Calculated properties

## clean, distorted cubic TaN(100) surface, surface Ta atom (bonded to 5 N, and to Cl and Ta of the adsorbate; 0.5 Å below the adsorbate-free surface's top heavy atom; one of 2 alike) beside intact adsorbed TaCl5, 0.65 nm⁻² coverage
RPBE ΔSCF on r2SCAN+rVV10 geometries results
remark: its lab check passed, but had no case like this; the thin slab distorts; the surface is metastable, as it has a lower form; the slab is probably too thin, so it may be 0.4 eV off
ΔBE(Ta 4f7/2) vs. the substrate peak: -0.19 eV